AlZr$_3$, (0001) thin film, ~10 Å thick
functional: PBEsol
calculated energy gap: 0.00 eV

NiAs-type CrTe(11-20) (P6$_3$/mmc), 8.3 Å thick
functional: WC
remark: doubtful: it includes the strain energy of another functional's geometry
γ$_{surf}$: 0.63 J/m2